Simulation summary

Task: estimate the r2SCAN+U result for CsK$_{4}$Pu$_{3}$O$_{12}$ (C2/m, monoclinic).
Answer: magnetization M 0.15 μB/atom

Task: estimate the DFT-r2SCAN result for Ca2Rh3IrP4 (P-4m2).
Answer: volume 16.0 Å³/atom

Task: estimate the r2SCAN+rVV10 result for C$_{8}$H$_{12}$ClNO$_{2}$ (Cc, monoclinic).
Answer: electron effective mass m$_{n}$* (density of states) 6.7 m₀, N$_{C}$ (300 K) 4.4e+20 per cm³, energy separation between the two lowest conduction bands 0.28 eV, m$_{h}$* 5.4 m₀, m$_{h}$* (DOS) 8.4 m₀ and effective density of states for holes at T = 300 K 6.1e+20 per cm³

Task: estimate the DFT-r2SCAN result for CuGa$_{8}$ (I4/mmm, tetragonal).
Answer: shortest Ga–Ga distance 2.75 Å and Cu–Ga nearest-neighbor distance 2.80 Å

Task: estimate the r2SCAN+U result for Ba2FeMoO6 (Immm).
Answer: electric field gradient V$_{zz}$ at Ba -1.03 ×10²¹ V/m², asymmetry parameter of the electric field gradient at Ba 0.79, magnitude of C$_{Q}$(Ba) 5.88 MHz, frequency of the uppermost Ba NQR line 3.23 MHz, electric field gradient V$_{zz}$ at Fe 17.8 ×10²¹ V/m² and asymmetry parameter of the electric field gradient at Fe 0.14

Task: estimate the DFT-r2SCAN result for Y6Ni2Al (Immm).
Answer: PDOS(E$_{F}$) of yttrium 4d orbitals per eV per atom of Y 0.92, PDOS(E$_{F}$) of nickel 3d orbitals per eV per atom of Ni 0.41 and PDOS(E$_{F}$) of aluminum 3p orbitals per eV per atom of Al 0.27

Task: estimate the DFT-r2SCAN result for Ba$_{2}$AgIn$_{3}$ (Cm, monoclinic).
Answer: shear modulus μ 17.5 GPa, elastic modulus 44.8 GPa, Poisson ratio 0.28, ρ 6.34 g/cc, bulk modulus B 33.5 GPa and universal anisotropy index (5G_V/G$_{R}$ + K$_{V}$/K$_{R}$ − 6) 0.59

Task: estimate the r2SCAN+rVV10 result for BaAs2S4 (P1).
Answer: electric field gradient V$_{zz}$ at Ba -8.48 ×10²¹ V/m², asymmetry parameter of the electric field gradient at Ba 0.24, magnitude of C$_{Q}$(Ba) 48.4 MHz and frequency of the uppermost Ba NQR line 24.4 MHz

Q: What does DFT-HSE06 give for LaTeO$_{4}$F (C2/m, monoclinic)?
A: The computed direct gap E$_{g}$^dir is 5.05 eV, the computed E$_{gap}$ with SO coupling is 5.06 eV and the computed direct band gap with SOC is 5.06 eV.

Q: What does DFT-r2SCAN give for SmMn$_{4}$Co$_{8}$ (I4/mmm, tetragonal)?
A: The plasma frequency ω$_{p}$ is 2.97 eV, the rms Fermi velocity ⟨v_F²⟩^(1/2) is 2.82 ×10⁵ m/s, the interconnect figure of merit ρλ is 20.6 ×10⁻¹⁶ Ω m², the minimum plasma frequency is 2.81 eV, the maximum plasma frequency is 3.25 eV and the best-axis ρλ is 16.3 ×10⁻¹⁶ Ω m².

Task: estimate the DFT-r2SCAN result for Ti4AsTe5 (C2/m).
Answer: electric field gradient V$_{zz}$ at As -3.13 ×10²¹ V/m², asymmetry parameter of the electric field gradient at As 0.37, magnitude of C$_{Q}$(As) 23.5 MHz and frequency of the uppermost As NQR line 12.0 MHz

Task: estimate the DFT-r2SCAN result for MgTi2CoIr2Al2 (P-4m2).
Answer: Co–Al nearest-neighbor distance 2.61 Å, Ir–Al nearest-neighbor distance 2.61 Å, Ti–Co nearest-neighbor distance 2.61 Å, Ti–Ir nearest-neighbor distance 2.61 Å and Mg–Ti nearest-neighbor distance 2.69 Å

Task: estimate the r2SCAN+U+rVV10 result for Cr$_{2}$VI$_{6}$ (C2/m, monoclinic).
Answer: electron effective mass along [010] 0.77 m₀, effective electron mass in the c direction 1.4 m₀ and m$_{e}$* (⊥ bc) 10 m₀

Q: What does r2SCAN shifted to the HSE06 gap give for K$_{3}$AgPu$_{2}$O$_{9}$ (P$\bar{3}$m1, trigonal)?
A: The ordinary refractive index at 589 nm is 3.00 and the c-axis refractive index at 589 nm is 3.30.

Task: estimate the DFT-HSE06 result for Ba2SiS4 (P21/c).
Answer: computed band gap 4.02 eV

Q: What does DFT-r2SCAN give for Sn$_{5}$As$_{4}$S (I4/mmm, tetragonal)?
A: The average Bader volume of Sn is 21.9 Å^3, the average Bader volume of As is 25.9 Å^3 and the average Bader volume of S is 25.6 Å^3.